hexagonal Ir in #194 / GGA-PBE / D(E) averaged from about 0.2 eV below to about 0.2 eV above EF 1.038 states/eV per atom / structural energy difference ΔE relative to the fcc phase 21.98 meV/atom
AuAgIn2Sn6 in C2 / PBE+rVV10L / D(E) averaged from about 0.2 eV below to about 0.2 eV above EF 0.403 states/eV per atom
Cd4TeS3 in P-43m, +1.6% uniaxial strain along [111] / GGA-PBEsol (remark: without LO-TO splitting) / highest Γ-point phonon frequency 264 cm-1
LaPdCu4 in R3m, at 12 GPa / GGA-PBEsol / relative volume variation -8.211 %